Task: estimate the transition-state theory on HSE06-D3(BJ)//r2SCAN+rVV10 result for the reaction O-Si(OMe)3* + H2O → O-Si(OH)(OMe)2* + MeOH (co-reactant's ligand exchange; following O-H* + Si(OMe)4 → O-Si(OMe)3* + MeOH; the grafted Si is bonded to one O of the surface) on α-cristobalite SiO2(101) at a hydroxyl coverage of 4.9 nm⁻² (one OH per silanol Si) (1.63 nm² cell) (remark: r2SCAN+rVV10 missed its lab check on barriers; a higher saddle may lie on the way).
Answer: log10 of the reaction rate per free site (s⁻¹) from the gas phase at 1 Torr and 100 °C -7.4, log10 of the reaction rate per free site (s⁻¹) from the gas phase at 1 Torr and 200 °C -5.9, log10 of the reaction rate per free site (s⁻¹) from the gas phase at 1 Torr and 300 °C -4.9, log10 of the reaction rate per free site (s⁻¹) from the gas phase at 1 Torr and 400 °C -4.2, lg(k/s⁻¹) for passage over the barrier from the adsorbed state at 100 °C -5.9 and lg(k/s⁻¹) for passage over the barrier from the adsorbed state at 200 °C -2.4

Task: estimate the transition-state theory on rev-vdW-DF2//r2SCAN+rVV10 result for the etch step Br2(g) → Br (on a further H) + Br (on the site's own Ge and its neighbour Ge), with the surface's Ge-Ge (the named bond) and Ge-H parted, which frees HBr (the first reaction of Br2 near the Ge-Ge dimer bond of (*Ge)2(*GeH)GeBr) on (2×1) Ge(100) with one hydrogen atom chemisorbed on each atom of the surface dimers (1.28 nm² cell) (remark: r2SCAN+rVV10 missed its lab check on barriers; another bond may react more easily).
Answer: log10 of the reaction rate per free site in s⁻¹ from the gas phase at 1 Torr and 250 °C 4.1, log10 of the reaction rate per free site in s⁻¹ from the gas phase at 1 Torr and 600 °C 3.5, log10 of the rate constant in s⁻¹ for passage from the adsorbed state through the TS at 25 °C 8.4, log10 of the rate constant in s⁻¹ for passage from the adsorbed state through the TS at 250 °C 10.1 and log10 of the rate constant in s⁻¹ for passage from the adsorbed state through the TS at 600 °C 11.1

Task: estimate the transition-state theory on rev-vdW-DF2//r2SCAN+rVV10 result for the reaction Si3H8(g) + H* → SiH3* + Si2H6(g) (exchange with a surface group; the molecule's Si atom gives one of its own H atoms to the leaving group, and takes the surface's) at a surface Si atom on hydrogen-covered silicon (001)-2×1 surface with its in-plane lattice parameter changed by +1.5% (2.44 nm² cell) (remark: not checked against measurements).
Answer: log10 of the reaction rate per free site in s⁻¹ from the gas at 1 Torr and 400 °C -8.7, log10 of the reaction rate per free site in s⁻¹ from the gas at 1 Torr and 600 °C -6.3, log10 of the reaction rate per free site in s⁻¹ from the gas at 1 Torr and 800 °C -4.7, log10 of the reaction rate per free site in s⁻¹ from the gas at 1 Torr and 1000 °C -3.6, common logarithm of the rate constant in s⁻¹ for the adsorbed reactant to cross the barrier at 400 °C 0.1 and common logarithm of the rate constant in s⁻¹ for the adsorbed reactant to cross the barrier at 600 °C 3.1